{"formula": "TiSnO4", "sg": "Cmm2, No. 35", "xc": "DFT-r2SCAN", "modulus of elasticity in shear [GPa]": 102, "Young's modulus [GPa]": 259}